Calculated properties

The reaction [CHO2]* + MoCl5 → Cl* + [CHO2]MoCl4* at a full inhibitor layer of HCOOH (bound by HCOOH → CHO2* + ½ H2; 7.2 per nm²) on bare Mo(110) (1.54 nm² cell) was studied in optB88-vdW//r²SCAN+rVV10 (remark: not checked against measurements; from a constrained structure, not a true saddle; the constraint may raise the top), where its energy of the transition state with respect to the separated reactants equals -0.55 eV.
Within DFT (r2SCAN), Cl substituting for Si at the coincidence interface of B20 CoSi(001) with Ta-terminated WC-type TaN(0001) (A = 1.54 nm² per solute, coincidence lattice of 8:21 surface meshes, azimuthal rotation 0°, TaN strained by -0.5% and -1.5%) (remark: not checked against measurements; an idealized interface, with no sites tried inside the TaN; the host has moments that may be an artifact; the interface was relaxed in a higher electronic state) is found to have a segregation energy at the most stable site, relative to a substitutional site in bulk CoSi (negative = favorable segregation) of -2.25 eV.
Within r²SCAN+rVV10, WCl5/H:4H-SiC(0001), with each top-layer Si bonded to a single H (molecularly adsorbed at 1.02 per nm²) is found to have a shortest nonbonded Cl···H distance between adsorbate Cl and surface H of 2.96 Å and a largest change in W–Cl bond distance upon adsorption of -0.083 Å.
a parallel bilayer of SnS2 on GaSe in AbbA AbC stacking (sites lettered from the bottom, anions in capitals, strained to a common lattice) was studied in rev-vdW-DF2 (remark: not checked against measurements), where its electrostatic potential step Δφ across the slab (vacuum above minus below) equals -59.6 mV.